Calculated properties

r²SCAN predicts that the (211) orthorhombic PrNiGa surface in Pnma, No. 62 (spin-unpolarized) has a surface energy of 1.14 J/m2. r²SCAN gives the (11-1) monoclinic Cd15Zn16AlPTe31 surface in Cm, No. 8 a surface energy of 0.30 J/m2. r2SCAN+rVV10 gives tetragonal Cs2K2Ni3F10 in I4/mmm, No. 139 an enthalpy of formation of -2.70 eV per atom. r²SCAN gives rhombohedral Ru2Pt in R-3m, No. 166 a cell volume per atom of 14.1 Å^3/atom. HSE06 predicts that monoclinic Cd3Te2Se in Cc, No. 9 has a computed bandgap energy of 1.46 eV. r²SCAN predicts that the (102) tetragonal KCu2Si2 surface in I4/mmm, No. 139 has a surface energy of 0.54 J/m2. r²SCAN predicts that rhombohedral Lu3Au3Sb4 in R3m, No. 160 has a crystallographic density D_x of 10.39 g/cm^3, a formation energy ΔE_cp relative to the most competing phases of 29 meV per atom, an E_coh of 4.11 eV per atom and a DOS(E_F) of 0.10 per eV per atom. In experiments on MgSiP2 (I-42d), the band gap is 2.03 eV (chalcopyrite, 298 K, pseudodirect, E perpendicular to c, photoconductivity). HSE06 predicts that chalcopyrite MgSiP2 has a computed bandgap energy of 2.00 eV. r²SCAN gives the (100) cubic NaBaScWO6 surface in F-43m, No. 216 a surface energy of 1.10 J/m2. HSE06 predicts that Y2In4O9 in P-3c1 has a computed lowest direct bandgap of 3.10 eV. r²SCAN gives the (51-1) monoclinic Ti2Pd5 surface in C2/c, No. 15 a work function Φ of 4.49 eV. r²SCAN predicts that tetragonal ordered Sr0.5Ca0.5F2 in P4/mmm, No. 123 has an enthalpy of formation of -4.23 eV per atom. a learned potential gives orthorhombic Sc7Pd39BeAlSn8 in Imm2, No. 44 (pair: Be Pd) a lowest two-atom swap energy from a machine-learned potential (MLIP-relaxed cells, no DFT relaxation) of -0.13 eV and an E(lowest other ordering) − E(crystal) from an ML potential (ML-relaxed cells without DFT relaxation, smallest cells only unless clearly negative in another) of 2 meV per atom. r²SCAN predicts that the (102) tetragonal Ni5AlSi surface in P4/mmm, No. 123 has a surface energy of 2.25 J/m2. r²SCAN predicts that the (001) tetragonal Ta2Re surface in I4/mmm, No. 139 has a work function Φ of 4.23 eV. a learned potential, on a structure that the potential relaxed and DFT didn't predicts that tetragonal CsSc2Ge2 in I4/mmm, No. 139 has a volume after relaxation with a machine-learning interatomic potential instead of DFT of 31.33 Å^3/atom, a MLIP formation energy (MLIP-relaxed structure, no DFT relaxation) of -0.282 eV per atom and a MLIP energy above competing phases (MLIP-relaxed structure, no DFT relaxation) of 396 meV per atom.